Simulation summary

Q: What does GGA-PBE give for ZrPtGe (F-43m)?
A: The softest optical mode frequency at q = 0 (negative if unstable) is 179.8 1/cm.

Task: estimate the PET-OMAD-S (machine-learned potential) result for Cd3Hg3S4Se2 (P3m1).
Answer: softest optical mode frequency at q = 0 (negative if unstable) 16.24 1/cm

Task: estimate the MACE-MPA-0 (machine-learned potential) result for C (Fd-3m) (-1% uniaxial strain along [001]).
Answer: softest optical mode frequency at q = 0 (negative if unstable) 1165 1/cm

Task: estimate the MACE-MPA-0 (machine-learned potential) result for ordered Si0.5Ge0.5 (Cm).
Answer: softest optical mode frequency at q = 0 (negative if unstable) 100.3 1/cm

Q: What does rev-vdW-DF2 give for ordered Ge0.75Si0.25 (C2/m)?
A: The softest optical mode frequency at q = 0 (negative if unstable) is 79.49 1/cm.

Task: estimate the EAM (force field) result for Pd3Al (Pm-3m) (lattice fixed to that of Ni3Al).
Answer: softest optical mode frequency at q = 0 (negative if unstable) 179.5 1/cm

Q: What does GGA-PBEsol give for IrSi2 (Fm-3m) (+1.2% uniaxial strain along [001])?
A: The softest optical mode frequency at q = 0 (negative if unstable) is 267.7 1/cm.

Q: What does SevenNet-0 (machine-learned potential) give for RuPtNi2Al4 (R-3m)?
A: The softest optical mode frequency at q = 0 (negative if unstable) is 72.03 1/cm.

Q: What does vdW-DF-cx give for Pb2PH (P3m1)?
A: The softest optical mode frequency at q = 0 (negative if unstable) is 41.21 1/cm.

Task: estimate the MACE-MPA-0 (machine-learned potential) result for Mg3SnO4 (Cmmm) (on the lattice of Mg3ZnO4).
Answer: softest optical mode frequency at q = 0 (negative if unstable) 109.0 1/cm

Task: estimate the DFT-LDA result for 1T-tin(IV) selenide (-1% isotropic strain within the (0001) plane).
Answer: softest optical mode frequency at q = 0 (negative if unstable) 127.7 1/cm

Task: estimate the GGA-PBEsol result for Ge4Si (I-4m2).
Answer: softest optical mode frequency at q = 0 (negative if unstable) 63.07 1/cm

Q: What does PET-OMat-S (machine-learned potential) give for ordered Ge0.9Si0.1 (Imm2)?
A: The softest optical mode frequency at q = 0 (negative if unstable) is 65.65 1/cm.

Q: What does PET-OMAD-S (machine-learned potential) give for Cd2Hg6S7Se (Cm)?
A: The softest optical mode frequency at q = 0 (negative if unstable) is 15.08 1/cm.

Task: estimate the SevenNet-0 (machine-learned potential) result for Mn6AlGaC2 (P4/mmm).
Answer: softest optical mode frequency at q = 0 (negative if unstable) -74.10 1/cm

Task: estimate the EAM (force field) result for CoPd (P-6m2) (+1.5% axial strain along [0001] at fixed cross-section).
Answer: softest optical mode frequency at q = 0 (negative if unstable) 111.3 1/cm